When a neutral Ta vacancy in TaWS2Se2 (P3m1) (24-atom cell, from the pure elements) is calculated with PBE+D3(BJ), the formation enthalpy is 4.41 eV.
We ran PET-OMat-S (machine-learned potential) on the (100) face of As2 Mo1 Nb1 (Imm2, No. 44) (10.0 Å film) and found that its surface formation energy is 1.64 J/m².